Calculations on BAs (F-43m) (in shear on (001) along [110], other stresses relaxed) with r2SCAN yield a lowest phonon frequency on a small supercell's q-grid at shear strain γ = 24.5% (zone-center acoustic modes omitted, negative for an unstable mode) of 4.21 THz.